intermetallic Mg2ZrAg (space group P4/mmm, no. 123); DFT-r2SCAN; net moment 0.00 μB/atom
KNaN (space group C2/m); r2SCAN+rVV10; net moment 0.00 μB/atom
ZnMnO3 (zinc manganese oxide) (space group Pnma, no. 62); r2SCAN+U; net moment 0.60 μB/atom
intermetallic TiCoPdCu (space group P4mm, no. 99); DFT-r2SCAN; net moment 0.00 μB/atom